Calculated properties

Formula & Case & Functional & Remark & Result \\
\hline
aqueous cleavage of the Si-O bond of SiF-O at a corner of the cube Si8O12, whose other corners bear H (a cluster model of SiO2) by HF & plus 3 explicit H2O, etchant conc. 1 M, proceeding associatively & ωB97M-V/C-PCM//B3LYP-D4 & this method missed its lab check; the change with temperature is unreliable & log₁₀(k_TST/s⁻¹) per bond (80 °C, [etchant] = 1 M) -0.2 \\
Si-N bond breaking by HF2⁻(aq) in SiCN modeled as a SiF3-N(CH3)2 cluster & plus 3 explicit H2O, etchant conc. 1 M, proceeding associatively & ωB97M-V/C-PCM//B3LYP-D4 & this method missed its lab check; the change with temperature is unreliable; ωB97M-V's Si-N barriers are far below those from measured etch rates & log₁₀(k_TST/s⁻¹) per bond (80 °C, [etchant] = 1 M) 5.5 \\
aqueous cleavage of the Si-O bond of Si(OSiH3)2(O⁻)-OSiH3 (a cluster model of SiO2 in an alkali) by HF & plus 3 explicit H2O, etchant conc. 1 M, proceeding associatively & PBE0-D3(BJ)/SMD//B3LYP-D4 & this method missed its lab check; the change with temperature is unreliable & log₁₀(k_TST/s⁻¹) per bond (80 °C, [etchant] = 1 M) 4.6 \\
Ge–Si bond-breaking reaction in the etching of SiGe by aqueous OH⁻ with N(CH3)4⁺, modeled by the Ge(SiH3)3-SiH3 cluster & reactants plus 3 explicit H2O, preformed etchant complex conc. 1 M, direct non-adduct route & PBE0-D3(BJ)/SMD//B3LYP-D4 & this method missed its lab check; the change with temperature is unreliable; ωB97M-V's barriers for Ge and SiGe are far above those from measured etch rates & log10 of the Eyring rate constant per bond (s⁻¹) at 80 °C and 1 M preassociated etchant -7.1 \\
the aqueous cleavage of the Si-C bond of Si(OH)3-C2H5 (a cluster model of a low-k film, as made or after a plasma) by acid hydrolysis with H3O⁺ & 3 further explicit waters, etchant at 1 mol/L, dissociative path & PBE0-D3(BJ)/SMD//B3LYP-D4 & this method missed its lab check; the change with temperature is unreliable; probably too high, as the hydronium must stay beside the bond & log₁₀(k_TST/s⁻¹) per bond (80 °C, [etchant] = 1 M) -12.7; log₁₀(k_TST/s⁻¹) per bond (160 °C, [etchant] = 1 M) -9.7 \\
Si-O bond breaking by OH⁻(aq) in SiO2 modeled as a SiF3-OSiH3 cluster & 1 explicit waters beyond the reactants, c(etchant) = 1 mol/L, associative & ωB97M-V/C-PCM//B3LYP-D4 & this method missed its lab check; the change with temperature is unreliable; with so few waters the barrier may be far off & log₁₀(k_TST/s⁻¹) per bond (80 °C, [etchant] = 1 M) 0.2 \\
aqueous oxidation of the Ge-Ge bond of GeH3-GeH3 (a cluster model of germanium) by H2O2 with HCl & 3 extra explicit H2O, preassociated etchant at 1 mol/L, concerted oxidation & r2SCAN-D4/SMD//B3LYP-D4 & this method missed its lab check; the change with temperature is unreliable; ωB97M-V's barriers for Ge and SiGe are far above those from measured etch rates & log10 of the Eyring rate constant per bond (s⁻¹) at 80 °C and 1 M preassociated etchant -3.0 \\
Si-Ge bond breaking by H2O, with assistance from NH3, in the water-solvated SiH(OH)2-GeH3 cluster model of SiGe & plus 3 explicit H2O, etchant conc. 1 M, proceeding associatively & ωB97M-V/C-PCM//B3LYP-D4 & this method missed its lab check; the change with temperature is unreliable; ωB97M-V's barriers for Ge and SiGe are far above those from measured etch rates & log₁₀(k_TST/s⁻¹) per bond (80 °C, [etchant] = 1 M) 3.4 \\